Simulation summary

| compound | symmetry | system | theory | remark | ionization potential [eV] |
|---|---|---|---|---|---|
| SnSSe | P63mc | sheet, 4 layers | rev-vdW-DF2 | doubtful | 6.53 |
| ordered In₀.₈Ga₀.₂As | I4̄ | (1 0 0) slab, 14.2 Å film | DFT (PBEsol) | - | 4.70 |